DFT results

GLLB-SC predicts that antiperovskite Ca3NBi (Pm-3m) has a calculated smallest valence-to-conduction band gap at the same k-point of 1.555 eV.

AM05 gives ordered NaCl0.5Br0.5 (Amm2) a cell volume per atom of 27.1 Å^3/atom.

rev-vdW-DF2 gives Pb2BiTaO6 (Pmm2) a calculated smallest valence-to-conduction band gap at the same k-point of 1.607 eV.

PBEsol predicts that In3Ga2P3As2 (R3m) (at 2 GPa) has a wavenumber of the lowest-lying optical phonon at the Brillouin zone centre (negative if imaginary) of 35.37 1/cm.